1. monoclinic PtNiCu2(010) surface (C2/m), 7.9 Å film: optB88-vdW density of states within about 0.2 eV of the Fermi level 0.886 states/eV per atom, spin polarisation near the Fermi level -35.23 %, largest spin moment on one atom 0.600 μB
2. hexagonal CsTaTe3 (P6_3/mmc): DFT-PBEsol density of states within about 0.2 eV of the Fermi level 0.442 states/eV per atom
3. tetragonal TiNbRu2(110) surface (P4/mmm), 4.3 Å film: revPBE (remark: doubtful) density of states within about 0.2 eV of the Fermi level 0.839 states/eV per atom
4. B11 TiCu(001) surface, 5.8 Å film: DFT-PBE density of states within about 0.2 eV of the Fermi level 2.293 states/eV per atom